| crystal | symmetry | case | method | remark | workfunction [eV] |
|---|---|---|---|---|---|
| SrMg2Ag2Sn2 | No. 166 | (10-10) surface, 5.4 Å film | r2SCAN | - | 3.29 |
| ordered Sb2S0.5Te2.5 | - | bismuth substituting for tellurium (BiTe) (site 3 of 3) in a sheet, 1 in 10 | r2SCAN | doubtful: this method may have relaxed the cell to another structure than the given one | 4.99 |
| PdNb2Te6 | No. 12 | freestanding sheet, 2 layers | mTASK | - | 4.49 |
| TaPd6Cu5 | No. 65 | (010) surface, 5.9 Å film | r2SCAN | - | 4.58 |
| MnFe2Ga | No. 225 | (110) surface, 4.0 Å film | r2SCAN | not the ground state; doubtful | 4.62 |
| TiMo2Al2 | - | (100)-oriented film, about 10 Å thick (on the ordered crystal's own axes), with Pt for the outermost Al | r2SCAN | - | 4.33 |
| ScNi2P2 | I4/mmm | (100) surface, 3.7 Å film | r2SCAN+rVV10 | - | 4.28 |
| PdNi2Si4 | No. 166 | (10-11) surface, 12.6 Å film | PBEsol | - | 4.83 |
| MgHf2Ni2 | No. 127 | (100) surface, 7.2 Å film | PBEsol | - | 4.01 |
| VRh | No. 123 | (101) surface, 6.5 Å film | MS-B86bl | - | 4.63 |
| SrPtGa | No. 187 | (11-20) surface, 10.8 Å film | PBEsol | - | 3.39 |
| YPt2Sn | - | (10-10)-oriented film, about 12 Å thick, with Pd for the outermost Pt | HISS | - | 3.45 |
| Sc2GeN | P63/mmc | (11-20) surface, 8.0 Å film | r2SCAN+rVV10 | - | 3.05 |
| AgCu9 | No. 12 | (100) surface, 4.0 Å film | HSE06 | - | 4.14 |
| La2CrAl3 | P63/mmc | (10-10) surface, 4.9 Å film | PBEsol+SOC | - | 2.80 |
| NbMoS2Se2 | No. 8 | freestanding sheet, 2 layers | LDA | doubtful | 5.82 |
| ordered MgZr0.5Ti0.5 | No. 99 | (110) surface, 6.3 Å film | SCAN+rVV10 | - | 3.53 |
| RhCu | No. 141 | (100) surface, 11.1 Å film | HSE06 | - | 5.07 |
| ScPd4Ga2Al | No. 166 | (10-10) surface, 5.1 Å film | PBEsol | - | 4.24 |
| TiTaMn | No. 107 | (110) surface, 10.7 Å film | HSE06 | - | 4.52 |
| Y5NiAu4 | No. 123 | (110) surface, 7.5 Å film | r2SCAN+rVV10 | - | 3.37 |
| Cr3Al4 | No. 139 | (100) surface, 4.5 Å film | PBEsol | doubtful | 3.98 |
| W5As4 | No. 87 | (110) surface, 20.3 Å film | r2SCAN | - | 4.13 |
| La4Ag2O | No. 139 | (001) surface, 15.1 Å film | HSEsol | - | 2.30 |